[r2SCAN meta-GGA] NiPt (Amm2): maximum distance from Pt to its first-shell neighbors = 2.809 angstrom
[DFT (PBEsol)] Co2Pt5Ni3 (C2/m), biaxial ε∥ = +0.8%, (001) plane: maximum distance from Pt to its first-shell neighbors = 2.679 angstrom, ε⊥ (normal to the (001) plane) = -0.712 %